First-principles data

According to a model fitted to full electron-phonon transport (PBEsol, on bands fitted to HSE06's, with spin-orbit coupling), ZnGa2GeAs4 (I-42m) (carriers: both) has a maximum p-type power factor (direction-averaged, from a model fitted to full matrix elements) of 29 μW/(cm K²). At the vdW-DF-cx level, monoclinic TiNb₂Te₆ (C2/m) shows a formation enthalpy of -0.53 eV atom⁻¹. According to DFT-r2SCAN, cubic GaSn₇ (100) (P4̄3m) has a surface energy of 0.68 J m-2. At the r²SCAN+rVV10 level, cubic ordered Ga₀.₇₅Al₀.₂₅Sb (P4̄3m) shows a bulk modulus K of 56 GPa. At the DFT-r2SCAN level, tetragonal RhVO₄ (I4₁md) shows a formation enthalpy of -1.83 eV atom⁻¹. At the DFT-PBEsol level, the (112) surface of Cs3Ag2 (C2/m) shows a surface energy of 0.16 J m-2. According to DFT-r2SCAN, cubic Cs₂MgSnCl₆ (100) (Fm3̄m) has a surface energy of 0.19 J m-2. According to DFT-HSE06, rhombohedral Ba₃SrGa₃Al₃O₁₂Te (R3c) has a calculated min. direct gap of 3.33 eV and a calculated band gap in the presence of spin-orbit coupling of 3.13 eV.